Calculated properties

At the r2SCAN level, polar orthorhombic ZrO₂ (No. 29) with Y on 12.5% of cation sites, filling adjacent cation planes perpendicular to the b axis one after another, and compensating vacancies on 3.12% of O sites (zero stress, Zr₂₈Y₄O₆₂ supercell, single domain, axis 1 ∥ long axis, axis 3 ∥ P (fluorite reference)) (remark: not checked against measurements; the polar phase is strongly distorted) shows an elastic stiffness constant C44 of 68 GPa, an elastic stiffness constant C55 of 56 GPa and an elastic stiffness constant C66 of 85 GPa.
At the r2SCAN level, polar o-phase HfO₂ with Zr replacing 50% of the cations plane by plane, in adjacent cation planes normal to its b axis (zero stress, Hf₁₆Zr₁₆O₆₄ supercell, single domain, axis 1 ∥ long axis, axis 3 ∥ P (fluorite reference)) (remark: not checked against measurements) shows an elastic stiffness constant C44 of 91 GPa, an elastic stiffness constant C55 of 89 GPa and an elastic stiffness constant C66 of 129 GPa.
At the PBEsol level, polar orthorhombic (Pca21) HfO₂ with Y on 6.25% of the cation sites and compensating vacancies on 1.56% of the O sites ((001) film, +3% biaxial strain, Hf₃₀Y₂O₆₃ SQS cell, single domain, axis 1 = long axis, axis 3 ∥ P (fluorite reference)) (remark: not checked against measurements) shows an elastic stiffness constant C44 of 76 GPa, an elastic stiffness constant C55 of 37 GPa and an elastic stiffness constant C66 of 82 GPa.
According to PBEsol, polar orthorhombic (Pca21) HfO₂ with In on 6.25% of the cation sites and compensating vacancies on 1.56% of the O sites (no applied stress, random alloy modelled by one Hf₃₀In₂O₆₃ SQS, single-domain, axis convention: 1 the longest axis, 3 parallel to P on the fluorite-referenced branch) (remark: not checked against measurements) has an elastic stiffness constant C44 of 85 GPa, an elastic stiffness constant C55 of 83 GPa and an elastic stiffness constant C66 of 117 GPa.
At the r2SCAN+rVV10 level, polar orthorhombic (Pca21) Hf0.5Zr0.5O2 with Sc on 18.8% of the cation sites and compensating vacancies on 4.69% of the O sites (stress-free, one quasi-random Hf13Zr13Sc6O61 cell, single domain, axis 1 the long one and 3 along the polarization as counted from fluorite) (remark: not checked against measurements; the polar phase is strongly distorted; a more distorted form of the stress-free polar phase is lower) shows an elastic stiffness constant C44 of 68 GPa, an elastic stiffness constant C55 of 56 GPa and an elastic stiffness constant C66 of 82 GPa.
At the r2SCAN+rVV10 level, polar orthorhombic (Pca21) HfO2 with Nb on 3.12% of the cation sites and N on 1.56% of the anion sites (stress-free, one quasi-random Hf31NbO63N cell, single domain, axis 1 the long one and 3 along the polarization as counted from fluorite) (remark: not checked against measurements) shows an elastic stiffness constant C44 of 98 GPa, an elastic stiffness constant C55 of 99 GPa and an elastic stiffness constant C66 of 141 GPa.
According to LDA, polar orthorhombic (Pca21) HfO₂ with Ca on 3.12% of the cation sites and compensating vacancies on 1.56% of the O sites ((001) film, -2% biaxial strain, Hf₃₁CaO₆₃ SQS cell, single domain, axis 1 = long axis, axis 3 ∥ P (fluorite reference)) (remark: not checked against measurements) has an elastic stiffness constant C44 of 94 GPa, an elastic stiffness constant C55 of 101 GPa and an elastic stiffness constant C66 of 144 GPa.
According to PBEsol, polar orthorhombic (Pca21) Hf0.5Zr0.5O2 with uncompensated vacancies on 3.12% of the O sites ((111) film at 0% biaxial strain, one quasi-random Hf16Zr16O62 cell, single domain, axis 1 the long one and 3 along the polarization as counted from fluorite) (remark: not checked against measurements) has an elastic stiffness constant C44 of 86 GPa, an elastic stiffness constant C55 of 89 GPa and an elastic stiffness constant C66 of 127 GPa.